We ran hybrid DFT (HSE06) on BaRh2Cd in R-3m and found that its calculated electronic band gap is 0.0 eV.
When tetragonal Al₃P₂As in I4̄m2, tetragonal (under biaxial strain of +0.5% in the (001) plane) is calculated with hybrid DFT (HSE06), the calculated electronic band gap is 2.2 eV.
When orthorhombic Ga₃Au₆Nb₂Ta in Cmmm, orthorhombic is calculated with HSEsol, the calculated electronic band gap is 0.0 eV.
We ran DSH+SOC on tetragonal CdBeGe₂As₄ in I4̄, tetragonal ([001] axis strained by +2%, remaining dimensions unchanged) and found that its calculated electronic band gap is 0.8 eV.
When NbPt3 in Pm-3m (on the lattice of NbCo3) is calculated with N12, the calculated electronic band gap is 0.0 eV.
When Ir5Al4Ge in P4/mmm (+2% uniaxial strain along [110]) is calculated with DFT (r2SCAN), the calculated electronic band gap is 0.0 eV.
We ran HSE06+D3(BJ) on monoclinic ordered BiSbSTe₁.₅Se₀.₅ in Cm, monoclinic and found that its calculated electronic band gap is 0.4 eV.
When monoclinic Na₂KPO₃S in Cm, monoclinic (-1.5% (001) biaxial strain, out-of-plane dimension fixed) is calculated with hybrid DFT (HSE06), the calculated electronic band gap is 5.6 eV.
When AgCuCdSnSeS3 in P1 (+3% biaxial strain in the (010) plane) is calculated with HISS, the calculated electronic band gap is 1.6 eV.
We ran HISS on monoclinic InPdPt in C2/m, monoclinic (shear strain of +3.6% between the [010] and [001] directions) and found that its calculated electronic band gap is 0.0 eV.
We ran r2SCAN0 on rhombohedral ordered Hg₀.₄Zn₀.₆S₀.₆Te₀.₄ in R3m, rhombohedral and found that its calculated electronic band gap is 0.7 eV.
We ran hybrid DFT (HSE06) on rock-salt PbSe in Fm-3m (-2.4% uniaxial strain along [111]) and found that its calculated electronic band gap is 0.5 eV. In the lab, unstrained PbSe (NaCl type, Fm-3m) shows a band gap of 0.26 eV (at L).